According to r2SCAN meta-GGA, rhombohedral Er$_2$SbSe [#166] has an electronic density of states near the Fermi level (within about 0.2 eV) of 2.604 states/eV per atom, a mean magnitude of the group velocity on the Fermi surface of 0.389 10⁵ m/s, a near-E$_F$ spin polarization of -97.16 % and a highest spin magnetic moment among all atomic sites of 2.529 μ_B.

At the PBEsol+D3 level, orthorhombic LaAgInGa$_2$ [#44] shows an electronic density of states near the Fermi level (within about 0.2 eV) of 0.266 states/eV per atom.

According to DFT (PBEsol), orthorhombic In$_2$AlBSb$_4$ [#38] has an electronic density of states near the Fermi level (within about 0.2 eV) of 0.066 states/eV per atom, a G$_{VRH}$ of 25.89 GPa, a Young's modulus (Voigt–Reuss–Hill average) of 66.78 GPa, a Poisson's ratio ν$_H$ in the Hill approximation of 0.290, a Vickers hardness predicted by an empirical model of 3.909 GPa and a polycrystalline longitudinal sound velocity of 3.993 km/s.

At the DFT (PBEsol) level, L12 VRh$_3$ (+2.4% uniaxial strain along [001], other dimensions held) shows an electronic density of states near the Fermi level (within about 0.2 eV) of 0.615 states/eV per atom, a mean magnitude of the group velocity on the Fermi surface of 4.724 10⁵ m/s, an E(ε) − E(0) of 10.38 meV atom⁻¹ and a longitudinal stress in uniaxial tension (+) or compression (−) of 10.29 GPa.

According to HSE06 hybrid DFT, tetragonal Zr$_8$Pd [#139] (on the lattice of Ta8Pd) has an electronic density of states near the Fermi level (within about 0.2 eV) of 0.996 states/eV per atom.

At the r2SCAN+D4 level, rhombohedral lanthanum(II) bromide (LaBr$_2$) [#160] (+2.4% biaxial strain in the (0001) plane, other dimensions held) (remark: doubtful: the average over energy may be far from the value at the Fermi level itself, and can even change the other way) shows an electronic density of states near the Fermi level (within about 0.2 eV) of 1.530 states/eV per atom.

At the M11-L level, trigonal HfMo$_3$Ga$_2$C$_2$ [#156] shows an electronic density of states near the Fermi level (within about 0.2 eV) of 0.452 states/eV per atom.

According to DFT (PBEsol), orthorhombic BaZn$_2$AlGe [#44] has an electronic density of states near the Fermi level (within about 0.2 eV) of 0.290 states/eV per atom, a G$_{VRH}$ of 40.52 GPa, a Young's modulus (Voigt–Reuss–Hill average) of 98.87 GPa, an intraband plasma frequency ω$_p$ (isotropic average) of 3.875 eV, an orientationally averaged ρλ figure of merit of 23.61 10⁻¹⁶ Ω m² and a Poisson's ratio ν$_H$ in the Hill approximation of 0.220.